Calculated properties

a-SiO₂ slab with 4.1 surface OH per nm², reaction O-H* + SiH2(NEt2)2 → O-SiH2(NEt2)* + HNEt2 (SiH2(NEt2)2 = bis(diethylamino)silane), slab cell with a surface area of 1.45 nm² by r²SCAN+rVV10 (remark: this method missed its lab check on barriers; one patch of a glass that a learned potential made; the reference surface relaxed to a lower form; the slab has a lower form) → activation energy from the adsorbed state 0.29 eV, ETS − E(separated reactants) -0.88 eV
otherwise H-passivated Si(110) surface, reaction SiH2Cl2(g) → SiH2Cl* + Cl* (dissociative adsorption; SiH2Cl goes to the Ge atom and Cl to the Si atom) at two bonded surface atoms (bare Si and bare Ge), lateral cell area of 1.25 nm² by HSE06-D3(BJ)//r²SCAN+rVV10 with a ωB97M-V cluster correction (remark: r2SCAN+rVV10 missed its lab check on barriers) → activation barrier relative to the adsorbed state 0.23 eV, saddle-point energy relative to the separated reactants -0.26 eV, barrier for the reverse reaction 1.93 eV, maximum uphill energy along the reaction pathway, from any state to any later one 0.23 eV
Si(100)-(2×1):Cl with one Cl per dimer atom, etch step (*O)(*Si)(*SiCl)SiCl + HCl(g) → (*Si)(*SiCl)SiCl2···*OH (HCl adding across the Si-O back bond; O inserted in one of its back bonds), 1.18 nm² slab model by r²SCAN+rVV10 (remark: this method missed its lab check on barriers) → activation barrier relative to the adsorbed reactants 1.26 eV, relative TS energy (separated reactants = 0) 1.12 eV, reverse activation barrier 0.04 eV, largest energy rise from any state to a later one on the reaction profile (overall barrier) 1.26 eV
beta-Si₃N₄ (0001) surface, 6.0 NH₂/nm² + 6.0 NH/nm², reaction N-Hf(NH2)2(NEtMe)* + NH3 → N-Hf(NH2)3* + HNEtMe (co-reactant's ligand exchange; following N-H* + Hf(NEtMe)4 → N-Hf(NEtMe)3* + HNEtMe and then N-Hf(NEtMe)3* + NH3 → N-Hf(NH2)(NEtMe)2* + HNEtMe and then N-Hf(NH2)(NEtMe)2* + NH3 → N-Hf(NH2)2(NEtMe)* + HNEtMe; the grafted Hf is bonded to one NH and one NH2 of the surface), lateral cell area of 1.50 nm² by RPBE//r²SCAN+rVV10 (remark: r2SCAN+rVV10 missed its lab check on barriers) → activation barrier relative to the adsorbed state 0.66 eV, saddle-point energy relative to the separated reactants 0.59 eV, reverse activation barrier measured from the adsorbed final state 0.24 eV, overall energy barrier including desorption (largest rise from any state to a later one) 0.66 eV